PET-OMat-S (machine-learned potential) run on α-germanium telluride finished: lowest q = 0 optical phonon frequency ν_opt (minus sign if imaginary) = 97.33 cm^-1
PET-OMAD-S (machine-learned potential) run on Al2AsSb (R3m), -1% biaxial strain in the (11-20) plane finished: lowest q = 0 optical phonon frequency ν_opt (minus sign if imaginary) = 56.11 cm^-1